Simulation summary

With ωB97M-V//ωB97X-D3(BJ), we obtain for the gas-phase dissociative ionization e⁻ + RuMe3 → RuMe2⁺ + CH3 + 2 e⁻ (remark: not checked against measurements) a thermochemical threshold energy at 0 K of 9.79 eV.